First-principles data

r²SCAN with half a core hole run on amorphous InGaZnO4 quenched at 3 K/ps, O atom (neighbours Zn at 1.96 Å (which has 4 O), In at 2.04 Å (4 O), In at 2.13 Å (6 O), Zn at 2.15 Å (3 O); 2.62 Å from the defect) at an O vacancy (charge 0; the missing O was bonded to 1 In, 1 Ga and 2 Zn; nearest metals Zn at 1.7 Å, Ga at 1.8 Å, Zn at 2.3 Å, In at 2.4 Å and Zn at 2.9 Å), 1 eV broadening applied, energy calibrant: measured ZnO peak (remark: not checked against measurements; a learned potential made the glass) finished: absolute height of the 1st of 4 peaks in the oxygen K-edge absorption spectrum = 0.58 Mb, O K-edge XAS intensity at the top of peak 2 of 4 (as a cross section) = 1.05 Mb, maximum cross-section of the 3rd of 4 peaks in the O K-edge absorption spectrum = 1.03 Mb, σ_abs at the 4th of 4 O K-edge maxima = 0.75 Mb